First-principles data

At the r2SCAN+rVV10 level, a shorted capacitor of wurtzite AlN (0001) between Ru(0001) electrodes (8 cation planes thick, hcp Ru strained to fit the film, abrupt single-domain model, with 1 N added for each outermost cation at its top interface, polarized toward the top interface) (remark: not checked against measurements) shows a normal component of the zero-field polarization for the geometry of the film's central layers, measured from the centrosymmetric layered hexagonal structure of 135.3 μC cm⁻², an electric displacement field at the center of the film of 135.5 μC cm⁻², an out-of-plane strain at the film centre with respect to bulk constrained to the same in-plane lattice of 0.0 % and a mean cation–anion relative polar displacement along the plane normal in the bulk of 0.59 Å.

At the r2SCAN+rVV10 level, a short-circuited TiN(111)/ZrO₂(001)/TiN(111) capacitor with a polar Pca2_1 film and Ti-terminated electrodes (8 cation planes thick, rock-salt TiN strained to fit the film, abrupt single-domain model, polarization counted from cubic fluorite, with 1/2 O removed for each outermost cation at its top interface, polarized toward the top interface) (remark: not checked against measurements; a band edge is near the Fermi level in r2SCAN+rVV10, so carriers may spill into the film) shows a Pz(mid-film structure) − Pz(cubic fluorite) at zero field of 46.0 μC cm⁻² and an electric displacement field at the center of the film of 44.3 μC cm⁻².

At the r2SCAN+rVV10 level, a tetragonal P4mm PbZr₀.₅Ti₀.₅O₃(001) slab between two Ni-terminated NiAl(001) contacts held at the same potential (17 cation planes thick, ending in PbO, ordered alloy, CsCl-type NiAl strained to fit the film, abrupt single-domain model) (remark: not checked against measurements) shows an OOP polarization at E = 0 for the atomic configuration at the center of the film of 79.8 μC cm⁻², an electric displacement field at the center of the film of 78.6 μC cm⁻², an out-of-plane strain at the film centre with respect to bulk constrained to the same in-plane lattice of -0.4 % and a mean cation–anion relative polar displacement along the plane normal in the bulk of 0.42 Å.

According to r2SCAN+rVV10, the Ir(111)/w-Al₀.₈₆B₀.₁₄N(0001)/Ir(111) capacitor in short circuit (8 cation planes thick, ordered alloy with zigzag chains of the rarer cation, fcc Ir strained to fit the film, abrupt single-domain model) (remark: not checked against measurements) has a normal component of the zero-field polarization for the geometry of the film's central layers, measured from the centrosymmetric layered hexagonal structure of 136.3 μC cm⁻², an electric displacement field at the center of the film of 134.6 μC cm⁻², an out-of-plane strain at the film centre with respect to bulk constrained to the same in-plane lattice of -0.1 % and a mean cation–anion relative polar displacement along the plane normal in the bulk of 0.56 Å.